Relaxed structures from a DFT study of interstitial In near the interface of amorphous HfO2 on amorphous In3GaZn2O8

They can include metastable forms and reference structures, such as a clean host or a free molecule. Learned potentials proposed many of the starting structures, and made any amorphous part.

A periodic cell (Ga20Hf80In61O320Zn40, charge +3), relaxed in HSE06:
521
Lattice="11 11 0 -11 11 0 0 0 26.6804" pbc="T T T"
O 5.22 14.41 0.055
In 1.737 9.268 0.213
In 1.697 20.264 0.233
O 4.354 5.764 0.288
O 4.315 16.913 0.352
O 5.013 10.999 0.54
O -5.994 11.066 0.574
O 3.464 8.283 0.745
Ga 0.841 15.106 0.743
Ga 0.817 4.069 0.774
O -7.534 8.388 0.777
In -1.386 1.82 0.944
In -1.382 12.876 0.942
O -0.486 16.421 0.917
O -0.5 5.415 1.064
O 0.466 7.783 1.072
Zn 4.987 12.823 1.112
Zn -5.947 12.923 1.146
O 0.405 18.807 1.116
O -3.972 5.425 1.439
Zn 6.9 7.426 1.412
O -3.976 16.343 1.398
Zn -4.09 7.516 1.491
O -3.591 9.704 1.513
O 7.415 9.675 1.453
O -2.143 18.374 1.582
O -2.095 7.404 1.68
In -1.406 9.481 1.8
In -1.412 20.42 1.775
O 1.95 5.093 1.934
O 0.69 10.203 1.872
In -9.073 11.943 1.931
O 0.589 13.632 1.906
O 0.685 21.236 1.874
O 0.607 2.586 1.956
In 4.821 9.513 1.989
In 1.844 11.958 1.982
O 1.936 16.09 1.984
In 3.691 6.525 2.054
In -6.236 9.633 2.061
Zn 5.747 15.133 2.062
In 3.626 17.607 2.138
Zn 7.18 11.438 2.236
Ga 0.691 6.458 2.321
Zn -3.808 11.463 2.307
In -2.121 16.285 2.323
In -2.155 5.277 2.387
Zn -5.038 15.165 2.429
Ga 0.704 17.472 2.39
O 9.209 11.428 2.492
O -1.769 11.473 2.485
O 3.513 13.147 2.455
O -7.447 13.171 2.48
O -4.528 13.333 2.5
O 6.4 13.29 2.478
O -1.856 3.227 2.779
O 5.376 7.626 2.753
O -5.666 7.726 2.794
O -1.838 14.241 2.761
O 3.067 10.401 2.996
O -7.945 10.501 3.097
Zn 3.024 3.861 3.206
O 2.122 7.314 3.297
Zn 3.038 14.852 3.276
O 2.059 18.386 3.308
O 4.6 5.044 3.403
O 4.621 16.069 3.361
O 5.75 10.706 3.545
O -5.322 10.859 3.61
In 1.478 9.254 3.67
O -0.517 16.947 3.655
In 1.442 20.277 3.662
Zn 4.219 11.871 3.835
O -0.238 6.235 3.918
O -0.739 9.203 3.904
Zn 7.651 13.46 3.933
O -0.794 20.093 3.887
In -0.024 3.162 3.981
Zn -3.233 13.47 3.982
In -0.002 14.44 3.963
Zn -6.888 11.981 4.078
O -3.127 16.612 4.232
O -2.974 5.724 4.257
O 0.679 12.333 4.273
O 0.626 1.159 4.351
In -1.057 11.214 4.534
In -5.273 6.606 4.622
In 9.851 11.088 4.553
In -1.83 18.369 4.639
O 1.767 4.214 4.652
In 5.71 6.549 4.68
In -1.824 7.53 4.656
O -3.793 8.165 4.835
O 1.869 14.949 4.793
O 7.224 8.086 4.881
O -2.996 11.705 4.944
O 7.94 11.694 4.953
In 1.623 6.347 5.238
In 6.599 9.933 5.322
In -4.45 10.002 5.305
O 3.479 12.325 5.498
O -1.171 3.691 5.59
O 3.766 6.867 5.582
O -7.765 12.783 5.595
O -1.186 14.677 5.628
O 3.78 17.943 5.645
O 1.699 8.629 5.711
O -3.92 14.095 5.713
O 7.079 14.135 5.681
Ga -2.889 4.688 5.819
O -9.227 9.416 5.75
Ga -2.908 15.655 5.858
In 1.542 12.322 6.222
In 2.586 16.284 6.213
O -4.659 5.564 6.295
O 4.691 9.686 6.316
O -6.357 9.762 6.317
In -9.418 11.667 6.253
O -4.658 16.525 6.377
In 2.521 3.619 6.538
Ga -7.71 8.493 6.493
O -0.23 11.03 6.504
O -1.164 18.823 6.542
O -1.093 7.89 6.554
Ga 3.423 8.354 6.576
O 10.575 10.945 6.582
Zn 5.508 14.616 6.841
Ga 4.221 11.389 6.912
In 7.575 12.443 6.947
Zn 0.304 9.173 6.991
In -3.384 12.41 6.972
Zn -5.391 14.563 6.991
Zn 0.23 20.038 6.991
O 1.178 5.407 7.125
O -3.556 10.335 7.155
O 7.427 10.357 7.223
O -2.16 5.271 7.435
O -5.433 12.557 7.423
O 5.531 12.569 7.378
O 3.85 15.296 7.467
O -2.202 16.227 7.493
O 0.994 16.502 7.459
In -0.476 3.906 7.611
O 3.991 4.347 7.635
Ga -6.499 11.092 7.611
O 1.151 2.454 7.667
In -0.433 14.959 7.659
O 2.673 11.223 7.84
Ga -1.811 6.998 7.945
O 0.886 13.292 7.939
O -1.859 2.235 8.006
O -8.301 11.169 7.994
O -1.875 13.258 8.049
Ga -1.904 17.965 7.956
Zn -4.637 6.063 8.131
Zn -4.727 17.012 8.2
O 2.684 19.092 8.184
O 2.892 8.052 8.305
In 10.017 11.355 8.584
In -0.629 11.559 8.563
O -3.413 7.515 8.732
O 7.493 7.495 8.742
O 6.356 15.088 8.75
Zn 1.576 6.574 8.787
O 0.529 9.723 8.858
O -4.631 15.02 8.91
O 0.327 20.662 8.87
Zn 1.437 17.648 8.982
In -3.846 9.648 9.059
In 6.94 9.558 9.067
O -0.465 6.918 9.218
O -5.874 10.42 9.264
Zn -8.917 12.826 9.349
O -0.631 17.961 9.303
Zn 5.428 12.308 9.402
Zn 2.121 12.948 9.404
In 2.645 9.784 9.519
In 4.319 15.458 9.518
In -8.598 9.65 9.595
O 5.001 10.383 9.558
In -2.971 3.373 9.723
O -0.935 4.183 9.725
In 4.354 4.381 9.711
O -1.873 10.004 9.717
O -3.58 12.172 9.728
O 7.309 12.305 9.668
Zn -5.421 12.377 9.73
O -5.721 6.4 9.799
O 8.909 9.97 9.791
In -2.902 14.312 9.756
O -0.932 15.192 9.81
O 5.241 6.368 9.866
O -7.029 13.343 9.875
O 4 13.455 9.872
O 2.615 5.592 10.191
O 2.658 16.636 10.232
Ga -0.413 8.748 10.252
Ga -0.6 19.711 10.298
O -0.636 1.146 10.457
O -0.494 12.182 10.513
Ga -1.151 5.865 10.732
O 1.351 8.001 10.748
O -8.789 11.373 10.742
O 2.351 11.444 10.727
O 1.294 19.019 10.725
Ga -1.223 16.846 10.798
In -3.976 7.023 10.944
In 6.962 6.99 11.032
O 1.632 2.92 11.126
O -2.955 5.245 11.118
In 3.689 7.166 11.088
O 6.597 9.013 11.149
O -4.367 9.053 11.062
In 3.795 18.126 11.147
O 1.675 13.946 11.203
O -2.998 16.217 11.182
O -1.786 7.629 11.251
In -2.351 11.527 11.282
In 8.428 11.593 11.264
O -1.876 18.605 11.347
O -7.362 9.125 11.36
O 3.566 9.134 11.526
In -0.4 2.971 11.558
Ga -5.8 10.05 11.623
Ga 5.153 10.097 11.566
In -0.358 14 11.624
O -2.492 2.7 11.745
Zn -10.351 11.321 11.832
O -2.451 13.654 11.78
Zn 0.823 11.355 11.88
In -7.525 12.848 11.902
In 3.598 12.914 11.925
O 4.039 4.038 12.038
O -5.609 11.853 12.043
In 2.002 4.75 12.072
O -0.141 5.162 12.138
O -0.198 9.677 12.084
O 4.066 15.068 12.094
In 2.048 15.765 12.113
O -0.263 20.624 12.085
O 5.453 11.865 12.195
O -0.115 16.214 12.172
O -5.559 6.741 12.523
O 5.345 6.731 12.537
In 1.32 8.301 12.804
In 1.254 19.263 12.809
Zn -2.94 4.206 12.895
Zn -2.966 15.152 12.912
O -2.971 10.635 13.003
O 8.022 10.673 13.022
O -0.187 1.485 13.145
In -1.864 8.743 13.05
O 2.625 17.596 13.12
In -1.938 19.769 13.098
O 2.572 6.541 13.151
O -0.17 12.469 13.167
Ga 4.936 5.073 13.251
Ga 4.999 16.088 13.267
O 2.62 11.984 13.54
O -5.791 9.846 13.617
O -8.37 11.979 13.574
O 5.193 9.849 13.67
O -0.309 7.44 13.833
O -4.641 15.069 13.766
O 6.409 15.083 13.795
O 1.241 3.89 13.917
O 1.231 14.902 13.939
O -0.35 18.45 13.872
Zn -5.112 8.02 13.997
Zn 5.827 8.023 13.976
O -3.258 7.697 14.063
O 7.685 7.691 14.085
Hf -4.606 11.398 14.242
Hf 6.357 11.404 14.231
Zn 3.367 10.354 14.344
O -1.794 4.563 14.41
Hf -0.021 5.537 14.365
Zn -7.63 10.347 14.356
O -1.811 15.543 14.417
Hf -0.05 16.535 14.374
O 2.242 8.74 14.647
O 2.237 19.749 14.61
Hf 1.194 2.003 14.688
Zn -1.18 11.705 14.743
Zn 9.796 11.721 14.731
Hf 1.208 13.007 14.695
O 4.307 5.274 14.991
O 4.33 16.308 14.993
O -5.777 12.9 15.064
O 5.205 12.919 15.092
Hf 3.124 6.971 15.347
Hf 3.129 17.994 15.342
O -10.497 10.937 15.388
O 0.52 10.933 15.399
O -2.91 11.427 15.389
O 8.077 11.431 15.392
Zn -2.701 6.715 15.575
Zn -2.72 17.71 15.578
O -0.544 2.435 15.663
O -6.111 7.99 15.659
O 4.879 7.959 15.68
O -0.535 13.424 15.674
O 1.483 5.873 15.817
Hf -5.171 14.892 15.754
Hf 5.828 14.89 15.773
O 1.479 16.897 15.79
O -5.14 10.741 16.149
O -0.99 5.935 16.241
O 5.862 10.763 16.191
O -8.534 13.368 16.225
O 2.477 13.371 16.234
O -1.003 16.93 16.245
O -7.879 10.702 16.296
O 3.127 10.709 16.294
Hf -1.747 3.855 16.444
O -4.038 5.441 16.385
O -3.512 13.786 16.368
O 7.485 13.794 16.382
Hf -1.742 14.843 16.446
O -4.051 16.435 16.383
Hf -9.635 9.728 16.703
Hf 1.386 9.724 16.703
Hf -6.661 12.213 16.835
Hf 4.346 12.21 16.856
O -3.357 7.939 17.057
O 7.639 7.933 17.062
O 2.466 7.811 17.249
Hf -5.188 8.926 17.209
Hf 5.808 8.925 17.203
O 2.457 18.824 17.219
Hf -3.203 11.921 17.329
Hf 7.785 11.912 17.325
O -6.318 14.373 17.318
O 4.678 14.389 17.344
O -0.208 8.284 17.384
O -0.21 19.283 17.384
O 0.128 4.111 17.604
Hf 0.639 6.407 17.637
O 0.146 15.117 17.597
Hf 0.646 17.407 17.624
O -1.521 10.693 17.673
O 9.473 10.688 17.675
Hf 2.004 3.314 17.906
Hf 2.023 14.318 17.913
O -1.756 2.085 18.246
O -2.367 4.657 18.225
O -1.75 13.089 18.24
O -2.362 15.655 18.217
Hf -1.956 8.814 18.345
O -5.056 12.263 18.308
O 5.947 12.271 18.336
Hf -3.917 17.018 18.349
Hf -1.962 19.809 18.349
Hf -3.919 6.018 18.353
O -5.692 7.386 18.43
O 5.311 7.39 18.438
O -6.495 9.892 18.53
O 4.494 9.894 18.53
O -3.778 10.031 18.512
O 7.219 10.021 18.52
O -9.715 10.675 18.483
O 1.297 10.674 18.488
O 2.176 5.176 18.711
O -7.636 12.893 18.669
O 3.37 12.898 18.69
O 2.191 16.19 18.704
O 0.897 2.139 19.13
O 0.904 13.142 19.128
Hf -0.519 0.574 19.238
Hf -0.506 11.575 19.236
O -5.021 15.804 19.321
O 5.984 15.809 19.338
Hf -0.954 3.69 19.445
Hf -7.343 8.159 19.445
Hf 3.636 8.151 19.416
Hf -5.76 13.995 19.437
Hf -0.937 14.691 19.437
O -0.312 5.893 19.509
O -2.657 7.199 19.497
Hf 5.243 13.998 19.461
O -0.295 16.896 19.501
O -2.648 18.187 19.495
O 1.523 7.737 19.767
O 1.549 18.743 19.765
O -0.978 9.499 20
Hf -5.104 10.713 20.026
Hf 5.891 10.698 20.029
O -0.978 20.491 20.004
Hf -8.506 11.696 20.093
Hf 2.505 11.69 20.104
O -4.176 13.432 20.501
O 6.831 13.45 20.523
Hf 1.532 5.794 20.636
Hf 1.549 16.797 20.632
O -1.169 1.956 20.708
O 3.633 6.554 20.658
O -6.489 12.043 20.724
O 4.522 12.043 20.74
O -1.161 12.959 20.704
O -2.274 15.511 20.734
O 3.65 17.555 20.682
O -2.277 4.521 20.759
O -8.275 9.745 20.765
O 2.721 9.73 20.763
O -5.933 9.039 20.916
O 5.065 9.026 20.912
O 0.485 4.004 21.04
O -10.365 11.204 21.007
O 0.644 11.205 21.009
O 0.5 15.009 21.03
Hf -1.701 6.369 21.141
O -6.689 14.693 21.149
Hf -1.682 17.354 21.134
Hf 0.71 9.09 21.198
O 4.329 14.699 21.194
Hf 0.72 20.09 21.193
O 7.322 10.645 21.375
O -3.682 10.653 21.38
O -8.701 12.942 21.721
O 2.314 12.942 21.73
O 0.103 6.996 21.89
O 0.126 17.996 21.878
Hf -3.518 14.492 21.981
Hf 7.472 14.508 22
Hf 0.316 2.166 22.079
O -2.964 7.637 22.101
Hf 0.331 13.168 22.075
O -2.945 18.618 22.088
Hf 4.399 5.496 22.228
Hf 4.395 16.5 22.273
O -4.583 5.239 22.411
O -4.581 16.222 22.376
O 2.253 5.649 22.538
O 2.263 16.633 22.545
Hf 3.89 9.148 22.599
Hf -7.096 9.173 22.618
Hf 8.22 9.528 22.644
Hf -6.848 13.161 22.649
Hf -2.783 9.55 22.663
Hf 4.159 13.159 22.681
O 1.956 8.563 22.833
O -0.773 9.436 22.797
O 1.975 19.574 22.832
O -0.765 20.416 22.797
O -2.135 5.415 23.112
O 4.208 11.035 23.135
O -6.788 11.065 23.144
O -2.126 16.384 23.076
O -2.105 2.646 23.275
O -6.182 7.419 23.296
O 4.781 7.386 23.281
O -4.809 13.373 23.261
O 6.199 13.37 23.281
O -2.12 13.639 23.282
O 4.03 4.055 23.627
O 0.604 0.697 23.724
O 0.618 11.699 23.731
O 4.064 15.059 23.698
O 0.41 3.269 23.836
Hf -3.744 6.629 23.8
Hf 1.338 6.869 23.825
O 0.423 14.263 23.815
Hf -3.717 17.594 23.788
Hf 1.358 17.875 23.816
O 7.286 8.66 24.247
O 8.614 10.921 24.235
O -3.693 8.677 24.276
O -2.386 10.94 24.258
Hf -1.28 15.23 24.545
Hf -1.291 4.236 24.55
O 3.232 12.828 24.591
O -7.8 12.861 24.575
Hf -0.487 10.292 24.683
Hf -3.471 12.73 24.68
Hf 7.556 12.703 24.662
Hf -0.489 21.268 24.674
O 3.704 9.197 24.867
O -7.282 9.252 24.879
O -0.053 16.927 24.912
O -5.253 5.845 25.02
O 5.769 5.808 24.97
O -0.07 5.93 24.974
O 2.799 6.307 25.046
O -4.87 11.216 24.972
O 6.127 11.224 24.965
O 2.831 17.343 25.048
O 0.56 8.532 25.232
O 0.582 19.526 25.233
Hf 1.161 1.925 25.263
Hf 4.116 11.108 25.267
Hf -6.875 11.165 25.29
Hf 1.181 12.933 25.267
O -2.98 3.519 25.483
O -2.596 6.273 25.529
O -2.949 14.52 25.505
O -2.573 17.269 25.477
Hf 3.833 4.32 25.59
Hf 4.495 7.383 25.559
Hf -6.497 7.47 25.62
Hf 3.858 15.445 25.654
Hf -3.701 9.928 26.087
Hf 7.291 9.888 26.055
O -0.175 0.611 26.182
O -0.155 11.609 26.193
O -0.395 14.158 26.206
O -1.7 20.171 26.212
O -0.423 3.175 26.253
O 2.152 3.51 26.308
Zn -4.115 4.849 26.285
O -1.703 9.173 26.253
O 2.172 14.568 26.264
Zn -4.256 15.698 26.287
Hf -0.977 7.168 26.378
O -5.741 14.183 26.393
Hf -0.967 18.129 26.351
O 6.037 8.309 26.53
O -8.639 11.333 26.521
O 2.376 11.318 26.526
O -4.926 8.338 26.556
O -3.051 11.979 26.64
O 7.942 11.972 26.626
